First-principles data

| crystal | symmetry | case | measured | method | remark | result |
|---|---|---|---|---|---|---|
| TiGeSi2O8 | Pm | - | - | r²SCAN | - | lattice constant a 4.337 Å; length of lattice vector b 2.787 Å; lattice constant c 8.768 Å; ρ 4.773 g/cc; average nearest-neighbor distance 1.820 Å; conventional unit cell angle β 90.06 ° |
| K2ReF6 (potassium hexafluororhenate(IV)) | P-3m1, no. 164 | - | - | SevenNet-0+D3(BJ) (machine-learned potential) | - | elastic tensor component C44 10.89 GPa; isotropic Poisson ratio (VRH) 0.319; polycrystalline longitudinal elastic wave velocity v_l 3.299 km s⁻¹; speed of sound (shear waves, polycrystal) 1.700 km s⁻¹; Debye temperature derived from elastic moduli 228.3 K |
| La1 O6 Pt1 Sb1 | P312, no. 149 | - | - | SevenNet-l3i5 (machine-learned potential) | - | lowest zone-centre optic mode frequency (negative when imaginary) 100.8 1/cm |
| Ca6 O1 Tl2 | Fm-3m, no. 225 | - | - | HISS | without LO-TO splitting | maximum zone-center phonon frequency (no LO-TO splitting) 296 1/cm |
| C2 Ga1 Ta3 | P63/mmc, no. 194 | - | - | r2SCAN-L | doubtful: it includes the strain energy of another functional's geometry | E_form -0.61 eV/atom |
| Hf4Te5S | C2/m | - | - | PET-MAD-S 1.6 (machine-learned potential) | - | arithmetic mean of the Voigt and Reuss shear moduli 34.61 GPa; VRH-averaged elastic modulus E 84.86 GPa; isotropic Poisson ratio (VRH) 0.226; polycrystalline longitudinal elastic wave velocity v_l 3.343 km s⁻¹; speed of sound (shear waves, polycrystal) 1.989 km s⁻¹; Debye temperature derived from elastic moduli 220.5 K |
| C4H5BrN2O | P-1, no. 2 | (001) in-plane biaxial strain of -3% | - | LDA | - | calculated E_gap 3.67 eV |
| CCl2OS | P21/c | - | - | r2SCAN+D3(BJ) | - | compression modulus 9 GPa |
| Ba1 O8 Sr3 | Pmm2, no. 25 | +1.12% [001]/[100] shear strain | - | GW (G₀W₀@PBEsol) | - | calculated E_gap 4.80 eV |
| Ba1 La1 N1 O1 | R3m, no. 160 | (0001) in-plane biaxial strain of -0.8% | - | HSE06 | - | calculated min. direct gap 1.875 eV; directional harmonic mean hole mass ⟨1/m_h*⟩⁻¹ 1.048 m₀ |
| Ge2 O8 Si1 Sn1 | Pmmm, no. 47 | +2% axial strain in the [001] direction | - | rigid-ion Morse (force field) | - | E(ε) − E(0) 5.477 meV per atom; uniaxial stress (tension positive) 8.781 GPa |
| VMnIrRh | Pmmm | +4.5% biaxial strain in the (001) plane, other dimensions held | - | PET-OMat-S (machine-learned potential) | - | E(ε) − E(0) 76.48 meV per atom; mean in-plane stress (negative in compression) 19.15 GPa |
| PdGeS | Pca21 | +0.75% biaxial strain in the (010) plane | - | HSE06 | - | calculated E_gap 0.48 eV |
| Co3 Ir1 Ta1 W1 | R3m, no. 160 | - | - | r²SCAN | - | lowest zone-centre optic mode frequency (negative when imaginary) -67.93 1/cm |
| Re1 Ta1 Te4 | Pmmn, no. 59 | - | - | sX-LDA | - | calculated E_gap 0.65 eV |
| Si3 Ti2 V1 | Amm2, no. 38 | (010) in-plane biaxial strain of -0.5% | - | r²SCAN | - | lattice constant a 3.547 Å; length of lattice vector b 3.760 Å; lattice constant c 12.42 Å; ρ 4.628 g/cc; average nearest-neighbor distance 2.590 Å; minimum first-shell distance around V 2.594 Å |
| Al4 Co1 Nb2 | Cm, no. 8 | - | - | HSE12s | - | density of electronic states g(E) within roughly 0.2 eV on either side of the Fermi level 0.232 states/eV per atom; spin polarization near E_F 10.34 %; maximum atom-resolved spin moment 1.982 μ_B |
| Ge1 Mn1 Te4 | C2/m, no. 12 | - | - | r2SCAN+rVV10 | - | atomic volume 26.6 Å³ per atom |
| Pt3 V1 | P63/mmc, no. 194 | - | Pt3 V1 (phase not stated): ordered moment 1 μB (for V, 1.7 K, atomically ordered) | r²SCAN | doubtful: two programs disagree under PBEsol | density of electronic states g(E) within roughly 0.2 eV on either side of the Fermi level 0.865 states/eV per atom; maximum atom-resolved spin moment 1.233 μ_B |
| Ca3 Ga2 O6 | I4/mmm, no. 139 | +1% axial strain in the [100] direction | - | TASK | - | E_onset (α = 10 μm⁻¹) 5.995 eV; power reflection coefficient at 589 nm 8.180 %; refractive index at a wavelength of 589 nm 1.801; 589 nm extinction coefficient 0.000; refractive index at a wavelength of 193 nm 2.062; 193 nm extinction coefficient 0.187 |
| Co2 Mn2 Ni6 Pd1 Pt5 | Fmm2, no. 42 | - | - | PET-OMat-S (machine-learned potential) | - | arithmetic mean of the Voigt and Reuss shear moduli 86.66 GPa; VRH-averaged elastic modulus E 223.8 GPa; isotropic Poisson ratio (VRH) 0.291; polycrystalline longitudinal elastic wave velocity v_l 4.722 km s⁻¹; speed of sound (shear waves, polycrystal) 2.563 km s⁻¹; Debye temperature derived from elastic moduli 361.4 K |
| As4 Ge1 Sn1 Zn2 | Ama2, no. 40 | - | - | PET-OMat-S (machine-learned potential) | - | arithmetic mean of the Voigt and Reuss shear moduli 29.09 GPa; VRH-averaged elastic modulus E 73.77 GPa; maximum zone-centre vibrational frequency of the computational cell 253.7 1/cm; configurational energy (I-4 ordering taken as zero) 25.02 meV per atom; isotropic Poisson ratio (VRH) 0.268; polycrystalline longitudinal elastic wave velocity v_l 4.221 km s⁻¹ |
| Ba1 Cl8 Sr1 Zn2 | I-4, no. 82 | - | - | r²SCAN | - | atomic volume 26.7 Å³ per atom |
| Co1 Pd5 | Cmmm, no. 65 | FM configuration | - | r²SCAN | - | maximum atom-resolved spin moment 2.354 μ_B |